{"formula": "GeSi3", "sg": "R3m", "case": "+2.4% biaxial strain in the (0001) plane, other dimensions held", "xc": "PBEsol", "mean in-plane stress, positive in tension [GPa]": 4.793}
{"formula": "CdZn9", "sg": "#38", "case": "(001) in-plane biaxial strain of +0.75%", "xc": "r²SCAN", "mean in-plane stress, positive in tension [GPa]": 0.941}
{"formula": "La-123 (LaBCO)", "case": "(001) in-plane biaxial strain of -1.5%", "xc": "PBEsol", "mean in-plane stress, positive in tension [GPa]": -4.374}
{"formula": "GeSi4C4Sn", "sg": "#44", "case": "(001) in-plane biaxial strain of -1.5%", "xc": "PBEsol", "mean in-plane stress, positive in tension [GPa]": -4.422}